Computed values

compound	system	theory	d_avg of the bonds involved in the stretching mode [Å]
β-Si₃N₄(0001) covered with NH₂ (6.0 nm⁻²) and NH (6.0 nm⁻²)	band of the antisymmetric N-H stretch of weakly hydrogen-bonded NH2 bonded to Si (5 modes per cell) at the reacting site before the step Ru(dmbd)(CO)3 → Ru(dmbd)(CO)2* + CO (dmbd = 2,3-dimethylbutadiene), 1.5 nm² cell	GGA-PBEsol	1.023